First-principles data

alpha-Al₂O₃, carbon–copper complex (C_O–Cuᵢ), charge +1, spin 1, about C1 symmetry, nucleus: O with 4 Al at 1.92 to 2.07 Å and 1 Cu at 2.10 Å, 2.8 Å from the atom with the most spin
functional: r2SCAN on HSE06 geometries
¹⁷O quadrupolar coupling constant C_Q: 1.72 MHz
local spin population from Voronoi analysis: 0.056 electrons

interstitially incorporated V in amorphous Cu₅₀Zr₅₀, initially placed in the largest voids and relaxed, averaged over sites
functional: DFT-r2SCAN
remark: this method missed its lab check; a learned potential made the glass; single hops understate the barrier to diffusion
E_m of the easiest single hop: 0.67 eV

SiCl₂I(ads) → SiCl₂(ads) + I(ads) on tetragonal MoSi₂(110) (Mo/Si termination)
functional: RPBE//rev-vdW-DF2
remark: not checked against measurements
reaction energy at infinite separation of the adsorbed species: -0.16 eV

RuCp2 adsorbed on fluorinated monoclinic ZrO2(001), with 7.5 bridging F per nm², molecular adsorption, coverage 0.93 nm⁻²
functional: RPBE-D3//r2SCAN+rVV10
remark: not checked against measurements
E_ad (negative values indicate attraction to the surface): -0.59 eV

interstitially incorporated Co in amorphous AlN, charge q = 0, average of all cells
functional: DFT-r2SCAN
remark: a learned potential made the glass
Bader charge on the cobalt (Co) atom at the migration transition state: -0.32 e
total spin magnetic moment at the top of the migration barrier: 1 Bohr magnetons
closest-atom distance from Co in the transition-state configuration for migration: 1.79 Å
deformation energy of the glass at the diffusion transition state: 2.81 eV

α-cristobalite SiO2(101) with 4.9 single silanols per nm², reaction O-GeF3* + H2O → O-GeF2(OH)* + HF (co-reactant's ligand exchange; following O-H* + GeF4 → O-GeF3* + HF; the grafted Ge is bonded to one O of the surface), 1.63 nm² cell
functional: r2SCAN+rVV10
remark: not checked against measurements
pre-reaction adsorption energy (negative = energetically favorable): -0.87 eV
final-state energy with the by-product desorbed, referenced to the isolated reactants: -0.03 eV
energy change on going from infinitely separated reactants to surface-bound products, before any desorb: -0.76 eV
desorption energy of the gas-phase product: 0.73 eV

gaseous Co(NO)(py), name: nitrosyl(pyridine)cobalt
functional: ωB97M-V//ωB97X-D3(BJ)
remark: not checked against measurements; a ground state's spin is unsure; spin-contaminated
AIE (cation rearranges): 5.69 eV

amorphous phase of La₂Si₂O₇, reaction La-O + CH3OH → La-OCH3 + H-O of one molecule with one La-O bond, 2.36 Å reactive La–O bond, one picked for a low TS, attacked La: 6 O neighbours, leaving-group O: 1 Si and 2 La neighbours at 101° and 165° to the bond, product state
functional: r2SCAN+rVV10
remark: a learned potential made the glass; other bonds change too
r(La_attacked–O_leaving): 2.91 Å
separation between the La under attack and the incoming molecule's O: 2.34 Å
internuclear distance r from the transferred H to the O of the attacking molecule: 1.48 Å
d(O_leaving–H_transferred): 1.03 Å

p(2×2) asymmetric-dimer reconstruction of clean Ge(100), Cl atom (bonded to Ge of the surface) of the adsorbed product of the step SiCl3* → SiCl2* + Cl* (earlier: Si2Cl6 dissociates at its bond to SiCl3; SiCl3 = trichlorosilyl), adsorption density 0.78 nm⁻²
functional: PBEsol ΔSCF on r2SCAN+rVV10 geometries
remark: its lab check passed, but had no case like this; the product may have lower forms
Cl 2p3/2 binding energy (referenced to the vacuum level of the adsorbate-free surface, calibrated to one measured line): 203.03 eV

amorphous InZnO_x (In/Zn = 1/1), O atom (neighbours Zn at 1.95 Å (which has 4 O), Zn at 1.97 Å (4 O), In at 2.09 Å (6 O), In at 2.47 Å (5 O); 2.95 Å from the defect) at an O vacancy holding one H (charge +1; as H on metal; the missing O was bonded to 1 In and 2 Zn; nearest metals Zn at 1.7 Å, Zn at 1.9 Å, In at 2.2 Å, Zn at 3.3 Å and Zn at 3.5 Å)
functional: DFT-r2SCAN
remark: such values missed their lab check; a learned potential made the glass; the sign means little, as η is near 1
C_Q (e²qQ/h) of ¹⁷O: 2.28 MHz
quadrupolar asymmetry parameter η_Q: 0.80

diamond cubic Si [No. 227], gold–antimony complex (Au_Si–Sb_Si), charge -1, spin 1/2, about Cs symmetry, nucleus: Au with 3 Si at 2.35 to 2.37 Å and 1 Sb at 2.64 Å, part of the defect and with the most spin
functional: DFT-HSE06
local spin population from Voronoi analysis: 0.196 electrons
net s-electron spin within the atom's projector augmented-wave sphere: -0.003 electrons
PAW-sphere p spin population of the atom: 0.088 electrons
d-projected spin magnetization within the atom's PAW sphere: 0.046 electrons

vapor-phase ligand metathesis of NbCl₅ with GeH₄ giving NbHCl₄ and GeH₃Cl
functional: ωB97M-V//ωB97X-D3(BJ)
transmission coefficient κ (Eckart tunneling, highest TS, 100 °C): 1
transmission coefficient κ (Eckart tunneling, highest TS, 200 °C): 1
transmission coefficient κ (Eckart tunneling, highest TS, 300 °C): 1
transmission coefficient κ (Eckart tunneling, highest TS, 400 °C): 1